* reactant complex of the gas-phase abstraction Ir(acac)(CO)2 + OH → Ir(CH3C(O)CHC(CH2)O)(CO)2 + H2O, doublet; acac: acetylacetonate: PW6B95-D3(BJ)//ωB97X-D3(BJ) (remark: not checked against measurements) enthalpy change from the free reactants at 298 K -97.0 kJ mol⁻¹
* a-Si3N4 with an areal density of 4.3 per nm² for NH2 and 4.3 per nm² for NH, reaction [C5H7O2]* + Mo(cht)(CO)3 → [C5H7O2]Mo(cht)(CO)2* + CO (Mo(cht)(CO)3 = tricarbonyl(cycloheptatriene)molybdenum) at a full inhibitor layer of acetylacetone (enol) (bound by Hacac + NH2* → C5H7O2* + NH3; 3.4 per nm²), 1.16 nm² cell, gas at 10 Pa: transition-state theory on r²SCAN+rVV10 (remark: not checked against measurements; an unconfirmed saddle; its edge-sharing tetrahedra may be unusually reactive; one patch of a glass that a learned potential made; the slab has a lower form; with estimated vibrations) activation energy of the reaction from the adsorbed state, from the local Arrhenius slope at 250 °C 1.36 eV, log₁₀ of the Arrhenius prefactor for the surface reaction starting from the adsorbed state, in s⁻¹, at 250 °C 13.2, log10 of the first-order rate constant for reaction of the adsorbed species, in s⁻¹, at 250 °C 0.1, log10 of the back-reaction rate constant in s⁻¹ at 250 °C 9.7, log10 of the probability of reaction per gas-surface collision at 250 °C -12.6
* OH-terminated a-InGaZnO4, 6.9 OH/nm², etch step HBr(g) → Br (held as an anion, near the surface but with no covalent bond to it) + H (on 1 O) (HBr splitting its H-Br bond, starting over Ga and O), 1.16 nm² cell: RPBE//r²SCAN+rVV10 (remark: not checked against measurements; one patch of a glass that a learned potential made; other bonds change too; the surface is metastable, as it has a lower form) reaction energy of the same dissociation from separated reactants to the lowest-energy product found (bonding may differ from the equation) -1.47 eV
* amorphous Ta2O5 with 4.7 OH per nm², reaction O-H* + Ru(EtCp)(NC4H4) → O-Ru(NC4H4)* + EtCpH (Ru(EtCp)(NC4H4) = (ethylcyclopentadienyl)(pyrrolyl)ruthenium), 1.27 nm² cell: optB88-vdW//r²SCAN+rVV10 (remark: not checked against measurements; one patch of a glass that a learned potential made; the slab has a lower form) reaction energy from the separated reactants to the adsorbed products -0.62 eV, energy of the separated products relative to the separated reactants 0.95 eV, desorption energy of the gaseous by-product 1.57 eV